DFT results

Ni2Si (space group Pnma, #62), tantalum diffusing by the vacancy mechanism, Ni sublattice, paired with V_Ni, lattice parameters b < a < c by PBEsol on r2SCAN geometries (remark: not checked against measurements; activation energies built on it missed their lab check) → migration energy along [010] 1.78 eV, Em (3D), upper bound 2.09 eV, highest saddle-point energy for solute jumps, relative to the most stable solute–vacancy pair 1.40 eV